Simulation summary

r2SCAN on r2SCAN+rVV10 geometries predicts that the adsorbed product of the step N-H* + Hf(OtBu)4 → N-Hf(OtBu)3* + tBuOH on (0001) face of beta-Si3N4 bearing 6.0 NH2 and 6.0 NH species per square nanometre (surface coverage 0.67 nm⁻²) (remark: the product may have lower forms) has a vacuum-level shift upon adsorption (vs. the adsorbate-free surface) of 0.22 eV.
r2SCAN on r2SCAN+rVV10 geometries predicts that intact adsorbed TaCl5 on silicon (100) surface (2×1) whose dimers each carry one hydrogen atom and one OH group, with all the groups on the same side of the row (surface coverage 0.85 nm⁻²) has a vacuum-level shift upon adsorption (vs. the adsorbate-free surface) of 0.71 eV.
r2SCAN on r2SCAN+rVV10 geometries gives intact adsorbed ZnEt2 on bare α-Al2O3(0001) (coverage 0.73 per nm²) (remark: at best metastable, as a reacted form is lower) a vacuum-level shift upon adsorption (vs. the adsorbate-free surface) of -0.48 eV.
r2SCAN on r2SCAN+rVV10 geometries gives intact adsorbed InMe3 on α-cristobalite SiO2(101) with 4.9 single silanols per nm² (coverage 0.61 per nm²) a vacuum-level shift upon adsorption (vs. the adsorbate-free surface) of -0.10 eV.